Calculated properties

According to r2SCAN+rVV10, the (11-20) surface of Cd3S2Te (space group P3m1) (6.4 Å film) has a CBM depth below vacuum of 3.89 eV. At the DFT-PBEsol level, a neutral Ti vacancy defect (v_Ti) (next to 5 Nb and 5 Ti) in Ti3Nb2 (space group I4/mmm) (25-atom cell) shows a near-Fermi-level density of states (DOS, window half-width ≈ 0.4 eV) of 1.373 states/eV per atom. According to HSE12, a (110) film of YbIr (about 12 Å thick, with Co for the outermost Ir) has a net magnetization of 0.48 μB per atom. At the DFT (r2SCAN) level, a neutral H interstitial in Sc8Ta (space group I4/mmm) (27-atom cell) shows a near-Fermi-level density of states (DOS, window half-width ≈ 0.4 eV) of 1.358 states/eV per atom. According to DFT-PBEsol, the (001) face of ordered Si0.5Sn0.5 (space group I2_13) (14.3 Å film, hydrogen-capped) has a near-Fermi-level density of states (DOS, window half-width ≈ 0.2 eV) of 0.178 states/eV per atom and a surface energy γ relative to the bulk crystal and gas-phase H2 of 0.189 J/m². At the hybrid DFT (HSE06) level, a neutral Rh vacancy defect (v_Rh) in Fe4Rh4Ni5 (space group P-1) (26-atom cell) shows a near-Fermi-level density of states (DOS, window half-width ≈ 0.4 eV) of 0.322 states/eV per atom, a spin polarisation near the Fermi level of -32.79 %, a total spin moment ms of the cell of 40.8 μB and a max. atomic spin moment ms of 3.496 μB. According to hybrid DFT (HSE06), a Co atom occupying a Fe lattice site (Co_Fe) (next to 4 Fe, 3 Ni and 5 Pt) in Fe5Pt4Ni4 (space group P-1) (1 in 10) has a near-Fermi-level density of states (DOS, window half-width ≈ 0.4 eV) of 0.328 states/eV per atom, a spin polarisation near the Fermi level of -33.73 %, a total spin moment ms of the cell of 41.2 μB and a max. atomic spin moment ms of 3.443 μB. At the DFT-PBEsol level, a Sr atom occupying a La lattice site (Sr_La) in LaIn2Sn (space group P4/mmm) (1 in 8) shows a substitution energy of 0.81 eV. At the MACE-MPA-0 (machine-learned potential) level, an As atom occupying a P lattice site (As_P) in ordered Mg0.5Zn0.5SiP2 (space group I-4) (1 in 16) shows a substitution energy of 0.29 eV. At the hybrid DFT (HSE06) level, a neutral Bi self-interstitial (Bi_i) in Y4BiAs2Se (space group P2/m) (32-atom cell, from the pure elements) (remark: doubtful: it includes the strain energy of another functional's geometry) shows a formation energy of 3.47 eV. According to hybrid DFT (HSE06), a S atom occupying a P lattice site (S_P) in In2GaPAs2 (space group P1) (1 in 6) (remark: doubtful: it includes the strain energy of another functional's geometry) has a substitution energy of 0.36 eV. According to hybrid DFT (HSE06), RbScPo2 (space group R-3m) has an a-axis lattice constant of 4.431 Å, a lattice parameter c of 25.98 Å, a crystallographic density Dx of 6.185 g/cm³, a mean nearest-neighbour distance of 3.210 Å and a mean interatomic distance between scandium and its 6 nearest neighbouring atoms of 3.047 Å. According to MEAM (force field), Co5Cu2 (space group R-3m) has a lowest optical-branch frequency at the BZ center (negative for an imaginary mode) of 55.61 cm-1. According to DFT-PBEsol, a neutral As-on-P antisite defect (As_P) (next to 3 As, 2 Nb and 1 Ta) in ordered Ta0.5Nb0.5As1.25P0.75 (space group Cm) (36-atom cell, from the pure elements) has a formation energy of 0.35 eV. At the WC level, the (010) surface of Be2Zn3SSe4 (space group Cm) (7.6 Å film) (remark: doubtful: it includes the strain energy of another functional's geometry) shows a surface energy σ of 0.54 J/m². According to DFT (LDA), the (10-10) face of Sc3Pt2 (space group P-3m1) (11.8 Å film) has a near-Fermi-level density of states (DOS, window half-width ≈ 0.2 eV) of 0.865 states/eV per atom.